Calculated properties

the YSc4Ir5 (110) surface [P4/mmm] (9.1 Å thick film) was studied in DFT (r2SCAN), where its work function φ equals 4.06 eV.
A neutral H interstitial in RbLiTe [P4/nmm] (48-atom cell) was studied in hybrid DFT (HSE06) (remark: doubtful), where its largest atomic spin magnetic moment equals 0.644 Bohr magnetons.
Within DFT (r2SCAN), a neutral scandium-on-selenium antisite (ScSe) in ordered ScSe0.8S0.2 [I4/m] (30-site supercell) is found to have an average displacement of first-nearest-neighbor atoms away from the defect site of 0.002 Å and a largest atomic shift in the host crystal of 0.450 Å.
Within MS-PBEl, a zinc-on-aluminum substitution (ZnAl) (12-fold site) in ZrRhAl5 [P4/mmm] (x_Zn = 5%) is found to have a DOS near EF (about ±0.4 eV) of 0.280 states/eV per atom.
Within DFT (r2SCAN), the PdNiSb (110) surface [F-43m] (10.4 Å thick film) is found to have a surface energy σ of 1.17 J/m^2.
Within DFT (r2SCAN), a niobium-on-vanadium substitution (Nb_V) (next to 8 V) in V7Ru [Im-3m] (1 out of 28) is found to have an a of 5.973 Å, an average nearest-neighbor distance at the 8-coordinate dopant site of 2.628 Å and an atomic volume change ΔΩ/Ω0 of 1.114 %.
Mn16Al15As [Fm-3m] was studied in DFT (r2SCAN), where its DOS near EF (about ±0.4 eV) equals 0.543 states/eV per atom, its spin polarization around the Fermi energy equals -42.74 % and its largest atomic spin magnetic moment equals 3.369 Bohr magnetons.
Within DFT (r2SCAN), CuCd2GaTe2S2 [C2] is found to have a direction-averaged hole mass mh (harmonic mean) of 0.334 m_e and a ΔE_mix vs. I-42m CuCd2GaTe4 and I-42m CuCd2GaS4 of 27.58 meV atom⁻¹.